At the DFT-PBE level, a sheet of VSe2 shows an ionization energy of 5.44 eV.